Simulation summary

compound; symmetry; case; theory; remark; result
luzonite-type Ga₃AlAs₄; -; Pb_Ga center, ordered alloy, under the most favorable growth conditions for the defect, Δμ_Pb = -0.18 eV and Δμ_Ga = -0.9 eV relative to the elemental phases; r2SCAN with HSE06 band edges; not checked against measurements; "formation energy E_f of the defect with charge +1 for a Fermi level at the top of the valence band 0.15 eV; formation energy E_f of the defect with charge 0 for a Fermi level at the top of the valence band 1.38 eV; formation energy E_f of the defect with charge -1 for a Fermi level at the top of the valence band 3.03 eV; energy of defect formation with the Fermi level at the gap centre 0.99 eV"
Ge4SeS3; P-1; I on S's site, an ordered alloy, on the 2i site with 3 Ge neighbours at a mean 2.43 Å, in the growth that favours it most, with chemical potentials relative to the elements of -1.06 eV for I and -0.6 eV for S; r2SCAN+rVV10 with HSE06 band edges + a hydrogenic model with r2SCAN's band mass; "not converged with the cell's size; not checked against measurements"; formation energy E_f of the defect with charge 0 for a Fermi level at the top of the valence band 2.45 eV
cubic SrTiO3; Pm-3m; interstitial Li, in the growth that favours it most, with chemical potentials relative to the elements of -0.44 eV for Li; r2SCAN with HSE06 band edges + a hydrogenic model with r2SCAN's band mass; "a lower state may be missing; not checked against measurements"; formation energy E_f of the defect with charge 0 for a Fermi level at the top of the valence band 1.40 eV
Ge4Se3S; P-1; K on Ge's site, an ordered alloy, on the 2i site with 1 S + 2 Se neighbours at a mean 2.53 Å, with chemical potentials relative to the elements of 0 eV for K and 0 eV for Ge; r2SCAN+rVV10 with HSE06 band edges; not checked against measurements; "formation energy E_f of the defect with charge -1 for a Fermi level at the top of the valence band -1.29 eV; energy of defect formation with the Fermi level at the gap centre -2.02 eV"
monoclinic As₂Se₃; #14; vanadium replacing As, Wyckoff 4e, CN = 3 (Se), ⟨d⟩ = 2.42 Å, best-case growth for incorporation, μ − μ(element) = -2.22 eV for V and 0 eV for As; r2SCAN+rVV10 with HSE06 band edges; not checked against measurements; "formation energy E_f of the defect with charge +2 for a Fermi level at the top of the valence band 0.94 eV; formation energy E_f of the defect with charge +1 for a Fermi level at the top of the valence band 0.82 eV; formation energy E_f of the defect with charge 0 for a Fermi level at the top of the valence band 1.38 eV; formation energy E_f of the defect with charge -1 for a Fermi level at the top of the valence band 2.73 eV; formation energy E_f of the defect with charge -2 for a Fermi level at the top of the valence band 4.83 eV; energy of defect formation with the Fermi level at the gap centre 1.38 eV"
Al₂SbAs; #115; Sr_Al center, ordered alloy, under the most favorable growth conditions for the defect, Δμ_Sr = -2.3 eV and Δμ_Al = -0.42 eV relative to the elemental phases; r2SCAN+rVV10 with HSE06 band edges; "not converged with the cell's size; not checked against measurements"; "formation energy E_f of the defect with charge +1 for a Fermi level at the top of the valence band 2.51 eV; formation energy E_f of the defect with charge 0 for a Fermi level at the top of the valence band 2.68 eV; formation energy E_f of the defect with charge -1 for a Fermi level at the top of the valence band 3.19 eV; energy of defect formation with the Fermi level at the gap centre 2.53 eV"
α-quartz GeO₂; #152; vanadium replacing Ge, at the chemical-potential limit giving the lowest formation energy, Δμ(V) = -2.97 eV, Δμ(Ge) = 0 eV (elemental references); r2SCAN with HSE06 band edges; not checked against measurements; "formation energy E_f of the defect with charge +1 for a Fermi level at the top of the valence band -2.67 eV; formation energy E_f of the defect with charge 0 for a Fermi level at the top of the valence band 1.00 eV; formation energy E_f of the defect with charge -1 for a Fermi level at the top of the valence band 6.14 eV; energy of defect formation with the Fermi level at the gap centre 0.08 eV"
rhombohedral BaTiO3; R3m; P on O's site, with the pure elements as reservoirs; HSE06 hybrid DFT; "an unsure finite-size correction; not checked against measurements"; formation energy E_f of the defect with charge +7 for a Fermi level at the top of the valence band -10.47 eV